formula & symmetry & observed & functional & result \\
\hline
BaAlGe & P$\bar{6}$m2, No. 187 & - & r²SCAN, for the best-conducting or the mean polarisation & photon energy at which the interband ε$_2$ reaches 1 for the best-conducting or the mean polarization 0.72 eV; lowest plasmon energy for the most conductive or the average polarisation 11.24 eV \\
Pt4Hg2Si & P4/mmm & - & DFT (r2SCAN) & α²F-weighted log-average phonon energy from r2SCAN 9.6 meV; twice the first moment of the Eliashberg function α²F(ω) 55 meV² \\
CaCO$_3$ & R32, No. 155 & CaCO3 (limestone (calcite), R-3c): formation enthalpy = -1206.9 kJ/mol (298.15 K) & DFT-PBEsol & formation energy -2.33 eV per atom \\
Ba$_2$Zn$_3$Se & R$\bar{3}$m, No. 166 & - & r²SCAN+rVV10 & lowest zone-center optical phonon frequency 40 1/cm; highest zone-centre vibrational wavenumber excluding the longitudinal-optical (LO) shift 315 1/cm \\
LuAlB$_4$ & Cmmm, No. 65 & - & PBEsol, quasi-harmonic to first order & average linear thermal expansion coefficient at 300 K (PBEsol) 7.3 10⁻⁶/K; linear thermal expansivity α averaged from 300 K to 1000 K using the PBEsol functional 9.4 10⁻⁶/K; Grüneisen γ (PBEsol, 300 K) 1.42; PBEsol temperature derivative of pressure at constant volume at 300 K 3.92 MPa/K \\
Co2UO6 & P-31m & - & DD-r²SCANH with spin-orbit coupling & offset of the lowest direct gap above the band gap computed with DD-r²SCANH 0.03 eV \\
LaTeF & P6$_3$/mmc, No. 194 & - & r²SCAN+rVV10 & calculated Kane parameter E$_p$ for the transition across the lowest direct bandgap 1.44 eV \\
DyPt2Ga2 & P4/nmm & - & DFT (r2SCAN) & volumetric mass density 12.63 g/cm^3; energy above the lowest-energy combination of other phases 1 meV per atom; total DOS at the Fermi energy 0.49 per eV per atom \\
MgBeSi & P4/nmm, No. 129 & - & DFT (r2SCAN) & volumetric mass density 2.28 g/cm^3; energy above the lowest-energy combination of other phases 109 meV per atom; E$_{coh}$ per atom 3.39 eV per atom; total DOS at the Fermi energy 0.18 per eV per atom \\
CsCa(CO$_3$)F & P$\bar{6}$m2, No. 187 & - & r²SCAN, of the electrons alone, at long wavelengths & n 1.590; refractive index anisotropy (Δn) 0.106 \\
Zn$_2$In$_2$N$_3$F & P$\bar{4}$m2, No. 115 & - & hybrid DFT (HSE06) & calculated band gap E$_g$ 1.30 eV \\
Tl$_2$CdSe$_2$ & I$\bar{4}$2d, No. 122 & - & r²SCAN+rVV10 & formation energy -0.47 eV per atom \\